amorphous HfO2 with 6.7 OH per nm², reaction O-H* + Hf(NMe2)4 → O-Hf(NMe2)3* + HNMe2 (Hf(NMe2)4 = tetrakis(dimethylamido)hafnium) at a full inhibitor layer of pivalic acid (bound by tBuCOOH + OH* → C5H9O2* + H2O; 3.3 per nm²), 1.19 nm² cell by ωB97M-V//r2SCAN+rVV10 (remark: not checked against measurements; a surface atom is drawn up, over an unknown barrier; an unconfirmed saddle; one patch of a glass that a learned potential made) -> ΔE‡ relative to the separated reactants 1.91 eV, activation barrier from the adsorbed state 2.63 eV, change in transition-state energy due to the inhibitor (inhibited − uninhibited, most favorable site on each) 4.04 eV
Si(SiH$_{3}$)(SnH$_{3}$)(OH)-SiH$_{3}$/HF$_{2}$⁻ etch reaction (SiGeSn cluster model, Si-Si bond breaking, aqueous), 3 extra explicit H2O, [etchant] = 1 M, associative pathway by ωB97M-V/SMD//B3LYP-D4 (remark: this method missed its lab check) -> ΔE$_{el}$(separated reactants → reactant complex) -45.3 kJ mol⁻¹, ΔE‡_el (separated reactants → TS1, Si-F bond formation) -10.0 kJ mol⁻¹, ΔE$_{elec}$ of the intermediate (adduct) vs. separated reactants -40.7 kJ mol⁻¹, electronic energy of the second transition state relative to the separated reactants (Si-Si breaks and 2 H transfers) 33.1 kJ/mol, relative electronic energy of the product complex (separated reactants set to zero) -144.4 kJ mol⁻¹
Cl in place of one Ni atom 1.4 Å below the Al-terminated NiAl(100) surface by r2SCAN+rVV10 on rescaled rev-vdW-DF2 geometries (remark: the same calculation in rev-vdW-DF2 missed its lab check on pure metals; the clean slab may be magnetic; metastable, as the impurity lies over 1 eV lower away from the site) -> formation energy of substitutional Cl on the Ni site, with μ_Cl from gas-phase HCl − ½ H$_{2}$ and μ_Ni from ferromagnetic bulk Ni 4.32 eV
antiphase boundary on (1 1 0) with displacement vector 1/2[1 -1 0] in L12 Al3Sc by PBEsol + Landauer transport (remark: the same calculation in r2SCAN missed its lab check on pure metals' clean boundaries) -> area-specific resistance 1.45 fΩ m², electron reflection coefficient R (mean) 45.5 %, G/A (Landauer) 0.3136 ×10¹⁵ S/m²
RuCp2 adsorbed on hydroxylated monoclinic ZrO2(-111), with 4.5 bridging OH per nm², molecular adsorption, coverage 0.75 nm⁻² by r2SCAN+rVV10 (remark: not checked against measurements) -> adsorption energy (negative if bound) -0.86 eV
AlN (wurtzite), Ca content 8.33% and Ti content 8.33% of cation sites, (0001) film, ε$_{xx}$ = ε$_{yy}$ = -2%, single SQS cell (Al$_{40}$Ca$_{4}$Ti$_{4}$N$_{48}$) by r2SCAN+rVV10 -> effective number of nearest neighbors of Al 3.9, mean bond length at Al sites 1.879 Å, effective number of nearest neighbors of Ca 4.0, mean bond length at Ca sites 2.220 Å, effective number of nearest neighbors of Ti 4.0, mean bond length at Ti sites 1.922 Å
second transition state in the aqueous cleavage of the Si-C bond of Si(OH)F2-CH2SiH3 (a cluster model of SiC or SiCO) by OH⁻, 3 further explicit waters, etchant at 1 mol/L, associative path; at this point: Si-C breaks and H transfer by ωB97M-V/SMD//B3LYP-D4 -> WBI(Si–C_leaving) 0.17, intrinsic atomic orbital (IAO) charge on the Si center 1.99 e, IAO partial charge of the leaving carbon atom -1.20 e
interstitial Ru atom in amorphous hydrogenated silicon carbonitride, a-SiCN:H, containing 21 at.% H, charge state q = +3, electron chemical potential at midgap, average over the cells' most stable sites by HSE06 on r2SCAN geometries (remark: not checked against measurements; the glass is a bond-switching model; the guest binds to a flaw of the glass in some cells; the glass settled further in some cells) -> solution energy relative to a free Ru atom -0.57 eV
wz-ZnO with a cation-site Sr concentration of 8.33%, unstressed single-domain crystal, disorder represented by a single Zn$_{44}$Sr$_{4}$O$_{48}$ quasirandom cell by DFT-r2SCAN (remark: not checked against measurements) -> elastic stiffness C$_{11}$ 188 GPa, elastic stiffness C$_{12}$ 118 GPa, elastic stiffness C$_{13}$ 106 GPa, elastic stiffness C$_{33}$ 191 GPa, elastic stiffness C$_{44}$ 35 GPa
Al(C$_{2}$H$_{5}$)$_{3}$ + OH → Al(CH$_{3}$CH)(C$_{2}$H$_{5}$)$_{2}$ + H$_{2}$O TS (abstraction, gas phase), doublet pathway by ωB97X-D3(BJ) -> bond-breaking C···H distance 1.46 Å, bond order (Mayer) of the C–H bond undergoing cleavage 0.40, interatomic distance R(O-H) of the incipient bond 1.21 Å, Mayer bond order of the forming O-H bond 0.47
δ-SnAu (P6$_{3}$/mmc) by LAK (remark: not checked against measurements) -> spin-summed Fermi surface area 27.3 Å⁻², Fermi velocity averaged over the Fermi surface 12.7 ×10⁵ m/s, electronic density of states at the Fermi energy, N(E$_{F}$) 0.320 states/(eV atom)
BaMg2Si2 (I4/mmm), r2SCAN structure by LAK + Boltzmann transport with a constant relaxation time (remark: the same calculation in r2SCAN missed its lab check on Hall coefficients for a constant mean free path) -> low-field Hall coefficient R$_{0}$ for H ∥ a at T = 295 K 47.0 ×10⁻¹⁰ m³/C, low-field ordinary Hall coeff. (295 K, B ∥ c, n-type negative) -18.7 ×10⁻¹⁰ m³/C, direction-averaged ordinary low-field Hall coefficient R$_{H}$ at 295 K (negative for electrons) 25.1 ×10⁻¹⁰ m³/C
one Hf atom on a free-standing pristine MoS$_{2}$ monolayer with the trigonal prismatic 1H structure by rev-vdW-DF2 on r2SCAN+rVV10 geometries (remark: not checked against measurements; assumes that the spin changes freely; a lower state that displaces an atom of the sheet isn't counted) -> permeation barrier across the sheet, referenced to the lowest-energy site 2.58 eV
gas-phase electron-impact dissociative ionization e + Mo(PF$_{3}$)$_{4}$ → Mo(PF$_{3}$)$_{3}$⁺ + PF$_{3}$ + 2e by B2GP-PLYP-D3(BJ)//ωB97X-D3(BJ) (remark: not checked against measurements) -> thermochemical threshold E$_{th}$(0 K) 9.98 eV
clean Ru(0001), one impact of a neutral 5 eV F atom, θ$_{i}$ = 0° from the normal, aim point 0.1 Å off the topmost Ru, impact parameter b = 0.10 Å (top Ru) and 1.48 Å (Ru, 2.0 Å deep), T$_{slab}$ = 0 K, depth = 0 at the topmost host atom, positive downward by r2SCAN molecular dynamics (remark: one trajectory, not a mean) -> nearest-neighbor distance of the projectile at t = 1.1 fs 2.96 Å, nearest-neighbor distance of the projectile at t = 8.3 fs 2.32 Å, nearest-neighbor distance of the projectile at t = 15 fs 1.68 Å, nearest-neighbor distance of the projectile at t = 20.7 fs 1.39 Å, nearest-neighbor distance of the projectile at t = 27.4 fs 1.88 Å, nearest-neighbor distance of the projectile at t = 36.7 fs 2.73 Å
a-SiO$_{2}$ slab with 4.1 surface OH per nm², reaction O-H* + RuO4 → O-RuO3(OH)* at a full inhibitor layer of trimethoxy(phenyl)silane (bound by SiPh(OMe)3 + H* → SiC8H11O2* + CH4O; 2.1 per nm²), less one molecule per cell,, 1.45 nm² slab cell, gas phase at 10 Pa by transition-state theory on r2SCAN+rVV10 (remark: not checked against measurements; a lower path may exist; one patch of a glass that a learned potential made; the product can fall back, so it assumes a further step that takes 1 s; the reference layer relaxed to a lower form; the slab has a lower form; with estimated vibrations) -> log10(net TOF / s⁻¹) at 150 °C, without competing reactions -23.3, log10(net TOF / s⁻¹) at 250 °C, without competing reactions -21.2, log10(net TOF / s⁻¹) at 350 °C, without competing reactions -19.7